Calculated properties

We ran transition-state theory on ωB97M-V//r2SCAN+rVV10 on bis(cyclopentadienyl)ruthenium adsorbed on a full inhibitor layer of (dimethylamino)trimethylsilane (bound by SiMe3(NMe2) + H* → SiC3H9* + C2H7N; 2.8 per nm²) on amorphous SiO2 with 4.1 OH per 100 Å² of surface (1.45 nm² cell, gas at 10 Pa) (remark: not checked against measurements; one patch of a glass that a learned potential made; the slab has a lower form; with estimated vibrations) and found that its log10 θeq of the intact molecule at 250 °C, neglecting reactions is -7.0.